Cd3ZnS2Te2 (space group #8) by r²SCAN → calculated lowest direct bandgap 0.995 eV
Sr2CdMoO6 (space group I4/m), on the lattice of Sr2ZnMoO6 by HSE12 → calculated lowest direct bandgap 4.340 eV
KAgZnS2 (space group P2/c), on the lattice of KAgCdS2 by DD-RSH-CAM → calculated lowest direct bandgap 4.289 eV
Mg2La4SrBaO10 (space group #97) by HSE06 → calculated lowest direct bandgap 5.054 eV